Simulation summary

Calculations on TlAgCd2Se4 (space group I-4) with r2SCAN meta-GGA yield a compression modulus of 49 GPa.
Calculations on orthorhombic LaCo2Al9 (space group Cmc21) with r2SCAN meta-GGA yield a modulus of rigidity (G) of 62 GPa and a Young's modulus of 154 GPa.
Calculations on cubic AcRuGe3 (space group Pm-3n) with r2SCAN meta-GGA yield a formation energy from the elements of -0.51 eV atom⁻¹.
Calculations on hexagonal K2Nb3S6 (space group P63/mcm) with r2SCAN meta-GGA yield a compression modulus of 62 GPa.
With HSE06 hybrid DFT, we obtain for orthorhombic LaGaAs2 (space group Pnma) a calculated band gap of 0.53 eV.
Calculations on triclinic Na12Nb4O15(O2) (space group P1) with HSE06 hybrid DFT yield a formation energy from the elements of -2.17 eV atom⁻¹.
Calculations on monoclinic HfSiO4 (space group P21/c) with HSE06 hybrid DFT yield a calculated band gap of 6.13 eV. When HfSiO4 (amorphous) is measured, the band gap is 6.0 eV.
Calculations on an interstitial copper atom in trigonal MgZn2N2 (space group P-3m1) with r2SCAN meta-GGA yield a relaxation volume Ω_rel of an interstitial copper atom of 24.9 Å³ and a change in total cell magnetisation on addition of one copper atom of 0.00 Bohr magnetons.
With DD-RSH-CAM with spin-orbit coupling, we obtain for tetragonal CsCdAs (space group P4/nmm) a calculated DD-RSH-CAM minimum direct gap minus fundamental gap of 0.09 eV.
Calculations on the (110) surface plane of orthorhombic Ta3B4 (space group Immm) with r2SCAN meta-GGA yield a γ_surf of 2.88 J/m².
Calculations on the (001) surface plane of tetragonal TiMo2Au (space group P42/mmc) with r2SCAN meta-GGA (remark: on (001), O next to Ti, H to Au and Ti) yield a dissociation barrier of adsorbed H2O (r2SCAN) of 0.30 eV and a r²SCAN transition state energy for dissociative chemisorption of H2O of -0.79 eV.
Calculations on Hf4AsN4Te (space group Pmma) with r2SCAN meta-GGA yield a formation energy from the elements of -1.59 eV atom⁻¹.
With r2SCAN+rVV10, we obtain for monoclinic Hg4GeS6 (space group Cc) a calculated minimum direct energy gap of 0.56 eV.
With HSE06 hybrid DFT, we obtain for tetragonal Cs4TiO4 (space group P42/nmc) a calculated minimum direct energy gap of 4.82 eV and a calculated E_g (with SOC) of 4.75 eV.
Calculations on trigonal BaPbBi4PdTiSi12O36 (space group P312) with r2SCAN meta-GGA yield a calculated band gap of 2.32 eV.
With r2SCAN meta-GGA, we obtain for the (02-21) surface plane of rhombohedral BaLa3Sb3 (space group R3c) a γ_surf of 0.68 J/m².
Calculations on the (211) surface plane of cubic Ba4HfBi4 (space group P-43n) with r2SCAN+rVV10 (remark: may be polar) yield a γ_surf of 0.73 J/m².
Calculations on tetragonal LiFeVO4 (space group P4322) with a search for hops corrected in HSE06 (with a learned potential, which alone relaxed some or all structures) yield a Li vacancy migration barrier along the lowest-energy path (HSE06) of 0.25 eV.
With r2SCAN meta-GGA, we obtain for Cu3Be8Si (space group R3m) a volume of 9.0 Å^3/atom.
Calculations on the (110) surface of W3Ni3C (space group Fd-3m) (no spin) with r2SCAN meta-GGA yield a γ_surf of 2.92 J/m².
With r2SCAN meta-GGA, we obtain for the (0001) surface plane of hexagonal CsTh2Te3 (space group P63/mmc) a γ_surf of 0.33 J/m².
With the study of adsorption in HSE06+D4 (starting from r2SCAN's structures), we obtain for the (100) surface plane of cubic Ca3AuN (space group Pm-3m) a H adsorption energy (HSE06+D4) of -0.76 eV, a N adsorption energy (HSE06+D4) of -0.42 eV and a HSE06+D4 adsorption energy difference (H minus N) of -0.34 eV.
With r2SCAN meta-GGA, we obtain for the (110) surface plane of tetragonal Al2SiSe (space group I-42d) a γ_surf of 0.78 J/m².
Calculations on monoclinic Ba16GdSc15O40 (space group Pm) with r2SCAN meta-GGA yield a compression modulus of 103 GPa.